{"compound": "In3Sn", "space_group": "#8", "method": "GGA-PBEsol", "energy of formation [eV/atom]": 0.08}
{"compound": "Ca3CTe", "space_group": "Pm-3m", "method": "revPBE+D3(BJ)", "theoretical gap between filled and empty levels [eV]": 0.000}
{"compound": "HfTiN2", "space_group": "C2/m", "system": "(010) surface, 4.6 Å film", "method": "r²SCAN", "work function [eV]": 3.25}
{"compound": "ordered Hf0.25Zr0.25Ti0.5O2", "space_group": "#44", "system": "Sb_Ti (site 1 of 2), 1 in 6", "method": "GGA-PBE", "remark": "doubtful", "net spin moment of the cell [μB]": 0.326, "largest spin moment on one atom [μB]": 0.070}
{"compound": "L10 PdPt", "space_group": "P4/mmm", "method": "GGA-PBEsol", "energy of mixing from Pd and Pt in the Fm-3m structure [meV/atom]": -27.68, "Drude plasma energy (mean over directions) [eV]": 7.393, "Drude plasma energy (in the basal plane) [eV]": 7.536, "Drude plasma energy (along c) [eV]": 7.098, "resistivity times mean free path, ρλ (mean over directions) [10⁻¹⁶ Ω m²]": 4.274, "resistivity times mean free path, ρλ (in the basal plane) [10⁻¹⁶ Ω m²]": 4.164}
{"compound": "ordered GaTe0.25Se0.625S0.125", "space_group": "#6", "system": "Va_Se^0 (site 2 of 5), 32-atom cell, from the pure elements", "method": "PET-MAD-S 1.6+D3(BJ) (machine-learned potential)", "defect formation energy [eV]": 3.56}
{"compound": "ordered Mg0.5Zn0.5O", "space_group": "#166", "system": "(11-20) surface, 7.5 Å film", "method": "PBE+D3", "electron affinity [eV]": 4.06}
{"compound": "ordered Ge0.5Si0.5O2", "space_group": "#4", "method": "GGA-PBEsol", "theoretical smallest direct gap [eV]": 4.490}
{"compound": "ordered Zr0.5Ti0.5C", "space_group": "#59", "system": "(010) surface, 9.0 Å film", "method": "r²SCAN", "remark": "doubtful: it includes the strain energy of another functional's geometry", "surface energy [J/m2]": 1.61}
{"compound": "ScRuP", "space_group": "#189", "system": "Sc_Ru^0, 27-atom cell", "method": "GGA-PBEsol", "density of states within about 0.4 eV of the Fermi level [states/eV per atom]": 0.415}
{"compound": "Cs4Ag3AuO4", "space_group": "Fmm2", "method": "PBE+D3(BJ)", "remark": "doubtful", "hole mass (harmonic mean over directions) [m_e]": 2.722}
{"compound": "Sc2Pt3Si2", "space_group": "Pbam", "system": "(010) surface, 4.3 Å film", "method": "GGA-PBEsol", "surface energy [J/m2]": 1.96}